DFT results

[r²SCAN] MoSi2-type Au2Al (I4/mmm), (100) surface, 8.3 Å film: near-Fermi-level density of states (DOS, window half-width ≈ 0.2 eV) = 0.291 states/eV per atom
[HISS] Hf6ZnSn2 (P-62m), (10-10) surface, 19.8 Å film: near-Fermi-level density of states (DOS, window half-width ≈ 0.2 eV) = 0.617 states/eV per atom
[r²SCAN] FeCo₆Ni₂, film, in (001) orientation,, ca. 10 Å thick, in the ordered crystal's own setting, outermost Co sites occupied by Mn: near-Fermi-level density of states (DOS, window half-width ≈ 0.2 eV) = 0.799 states/eV per atom, near-EF spin polarization = -62.98 %, largest local spin magnetic moment μ_spin = 3.813 Bohr magnetons
[r²SCAN] PdAg4Zn5 (P4/mmm), (101) surface, 12.1 Å film: near-Fermi-level density of states (DOS, window half-width ≈ 0.2 eV) = 0.284 states/eV per atom
[PBEsol] half-Heusler DyPtSb(110) surface, 4.6 Å thick film: near-Fermi-level density of states (DOS, window half-width ≈ 0.2 eV) = 2.906 states/eV per atom, near-EF spin polarization = -83.40 %, largest local spin magnetic moment μ_spin = 4.607 Bohr magnetons
[HSE06] Nb₂Ir₂In(100) surface (P4/mbm), 7.7 Å thick film: near-Fermi-level density of states (DOS, window half-width ≈ 0.2 eV) = 0.653 states/eV per atom
[HSE06] YScRhPt(110) surface (P4mm), 7.0 Å thick film (remark: doubtful): near-Fermi-level density of states (DOS, window half-width ≈ 0.2 eV) = 0.542 states/eV per atom
[GAM] Ti₅WRu₆(001) surface (Immm), 19.4 Å thick film: near-Fermi-level density of states (DOS, window half-width ≈ 0.2 eV) = 0.608 states/eV per atom
[HSEsol] Ru₂IrCo (P6̄m2): near-Fermi-level density of states (DOS, window half-width ≈ 0.2 eV) = 0.622 states/eV per atom, near-EF spin polarization = 0.61 %, largest local spin magnetic moment μ_spin = 2.203 Bohr magnetons
[HSE06] Y₂NiZn, film, in (110) orientation,, t ≈ 10 Å, outermost Y atoms replaced with Lu: near-Fermi-level density of states (DOS, window half-width ≈ 0.2 eV) = 0.542 states/eV per atom
[r²SCAN] FeRh2Al8 (Immm), (001) surface, 5.3 Å film (remark: not the ground state): near-Fermi-level density of states (DOS, window half-width ≈ 0.2 eV) = 0.417 states/eV per atom, largest local spin magnetic moment μ_spin = 1.719 Bohr magnetons
[SCAN+rVV10] Be₂Hf(112̄0) surface (P6/mmm), 3.8 Å thick film: near-Fermi-level density of states (DOS, window half-width ≈ 0.2 eV) = 1.066 states/eV per atom
[PBEsol] Mg₄YPt₂(001) surface (P4₂/mnm), 6.7 Å thick film (remark: doubtful): near-Fermi-level density of states (DOS, window half-width ≈ 0.2 eV) = 0.589 states/eV per atom
[LDA] BaPt2Al2 (I4/mmm), (101) surface, 8.0 Å film (remark: doubtful): near-Fermi-level density of states (DOS, window half-width ≈ 0.2 eV) = 0.663 states/eV per atom
[PBEsol] Sc3Ga (P63/mmc), (10-10) surface, 10.7 Å film: near-Fermi-level density of states (DOS, window half-width ≈ 0.2 eV) = 1.528 states/eV per atom
[r²SCAN] SrGa₆(101) surface (P4/nbm), 7.2 Å thick film (remark: doubtful): near-Fermi-level density of states (DOS, window half-width ≈ 0.2 eV) = 0.356 states/eV per atom
[mBEEF] BaAg2 (P6/mmm), (11-20) surface, 9.6 Å film (remark: doubtful): near-Fermi-level density of states (DOS, window half-width ≈ 0.2 eV) = 0.448 states/eV per atom
[r²SCAN] Ti₄TaCo₅ (P4/mmm): near-Fermi-level density of states (DOS, window half-width ≈ 0.2 eV) = 0.576 states/eV per atom, near-EF spin polarization = 68.76 %, largest local spin magnetic moment μ_spin = 1.541 Bohr magnetons
[r²SCAN] TiNb₂Ru₃(101) surface (P4/mmm), 11.6 Å thick film: near-Fermi-level density of states (DOS, window half-width ≈ 0.2 eV) = 0.607 states/eV per atom
[r²SCAN] HoIn3 (Pm-3m) (remark: doubtful: the average over energy may be far from the value at the Fermi level itself, and can even change the other way): near-Fermi-level density of states (DOS, window half-width ≈ 0.2 eV) = 1.397 states/eV per atom
[r²SCAN] TaRu3 (R-3m), (0001) surface, 21.9 Å film: near-Fermi-level density of states (DOS, window half-width ≈ 0.2 eV) = 1.008 states/eV per atom
[vdW-DF3-opt1] Zr₄CoGa(101) surface (P4/mcc), 8.3 Å thick film: near-Fermi-level density of states (DOS, window half-width ≈ 0.2 eV) = 1.298 states/eV per atom
[HSE06] RuNi3Cu2 (P3m1): near-Fermi-level density of states (DOS, window half-width ≈ 0.2 eV) = 0.355 states/eV per atom, near-EF spin polarization = -16.42 %, largest local spin magnetic moment μ_spin = 1.036 Bohr magnetons
[r²SCAN] Fe₂IrRh₆ (C2/m): near-Fermi-level density of states (DOS, window half-width ≈ 0.2 eV) = 1.164 states/eV per atom, near-EF spin polarization = 18.95 %, largest local spin magnetic moment μ_spin = 3.286 Bohr magnetons